Q: What does r²SCAN give for Ca2NiCu4Ga3 (space group P-4m2)?
A: The interband ε2 (3 eV) is 4.8 and the interband ε2 (5 eV) is 5.7.

Q: What does r²SCAN give for Ba2Au7Zn (space group P-4m2)?
A: The interband ε2 (3 eV) is 7.5 and the interband ε2 (5 eV) is 5.0.